Calculated properties

[AM05] beta-ZrSi, (100) facet, 11.2 Å film: work function = 3.50 eV
[HISS] HfTiMnRh, (110)-oriented film, about 9 Å thick, with Re for the outermost Mn: work function = 4.71 eV
[TM] ZrNbN (P4/nmm), (100) facet, 6.6 Å film: work function = 3.29 eV
[r2SCAN meta-GGA] RhAuSn2 (P-3m1), (10-10) facet, 10.8 Å film: work function = 4.41 eV
[optB88-vdW] CaMg2Zn9 (C2/m), (100) facet, 12.7 Å film: work function = 3.56 eV
[DFT (PBEsol)] Hf3MnIr2 (P4/mmm), (110) facet, 4.6 Å film: work function = 4.02 eV
[HSE06 hybrid DFT] La3Ag2Zn (P4/mmm), (110) facet, 10.6 Å film: work function = 2.89 eV
[r2SCAN meta-GGA] SrZn2In (R3m), (11-20) facet, 6.6 Å film: work function = 3.43 eV
[HSE06 hybrid DFT] Ti2NbSb, (110)-oriented film, about 10 Å thick (on the ordered crystal's own axes): work function = 4.29 eV
[r2SCAN meta-GGA] IrPt (I41/amd), (001) facet, 3.9 Å film: work function = 5.84 eV
[EV93] Sc2Ir3Zn (P-3m1), (10-10) facet, 11.5 Å film: work function = 3.30 eV
[HSE06 hybrid DFT] CaCoNiSi2 (I-4m2), (100) facet, 3.9 Å film: work function = 3.87 eV